With DFT (r2SCAN), we obtain for recoil-free γ-ray resonance absorption by gadolinium-155 in K7CaGd2B15O30 (space group R32) a Gd IS (vs. SmPd3 source) of 0.49 mm/s, a Gd Mössbauer quadrupole coupling constant e²qQ of -1.86 mm/s, a gadolinium electric field gradient (V_zz) of -4.23 ×10²¹ V/m² and an EFG asymmetry parameter η at the Gd site of 0.00.